Calculated properties

We ran r²SCAN on Co5Al (space group P-62m, hexagonal) (+2% isotropic strain within the (0001) plane) and found that its net magnetic moment is 1.38 μB/atom.

We ran PBEsol+SOC on UIn (space group P4/mmm, tetragonal) (remark: doubtful) and found that its net magnetic moment is 0.74 μB/atom.

When MnCo2Al (space group Pm-3m, cubic) is calculated with r2SCAN+rVV10, the net magnetic moment is 1.15 μB/atom. When MnCo2Al (B2, Pm-3m) is measured, the saturation moment per atom is 0.72 μB (film, 298 K, Brillouin light scattering).

We ran BLYP on LaCrCl2F4 (space group I4/mmm, tetragonal) (ferromagnetic) and found that its net magnetic moment is 0.38 μB/atom.

We ran r²SCAN on KCoBr3 (space group P6_3/mmc, hexagonal) (ferromagnetic) and found that its net magnetic moment is 0.60 μB/atom.

We ran r²SCAN on Co2PdNi4 (space group I4mm, tetragonal) and found that its net magnetic moment is 0.99 μB/atom.

We ran PBEsol on Ti2Mo5Co (space group Pmmm, orthorhombic) (+3% [100] uniaxial strain, lateral dimensions fixed) and found that its net magnetic moment is 0.11 μB/atom.

We ran PBEsol on MnCo2Al5 (space group I4/mmm, tetragonal) and found that its net magnetic moment is 0.23 μB/atom.

When Mn2Ir (space group Fd-3m, cubic) is calculated with LDA, the net magnetic moment is 0.48 μB/atom.

When Y2FeO4 (space group I4/mmm, tetragonal) is calculated with LDA, the net magnetic moment is 0.36 μB/atom.

We ran r²SCAN on Ba3SrFe2Se9 (space group P3m1, trigonal) (remark: not the ground state) and found that its net magnetic moment is 0.00 μB/atom.

We ran LDA on Np3Se4 (space group I-43d, cubic) (ε_[001] = +1.2%, uniaxial) and found that its net magnetic moment is 1.85 μB/atom.

When WCoNi2Ge2 (space group P4mm) (on the lattice of WPdNi2Ge2) is calculated with r²SCAN, the net magnetic moment is 0.47 μB/atom.

We ran LDA on MnPdSeS3 (space group Cm, monoclinic) (using the MnNiSeS3 cell parameters) and found that its net magnetic moment is 0.39 μB/atom.

We ran r²SCAN on GdScSi (space group I4/mmm) (+1.5% biaxial strain in the (001) plane) and found that its net magnetic moment is 2.69 μB/atom.

We ran r²SCAN on ScCrO4 (space group I4_1/amd, tetragonal) (collinear AFM, moments changing sign from one (001) plane to the next) and found that its net magnetic moment is 0.00 μB/atom.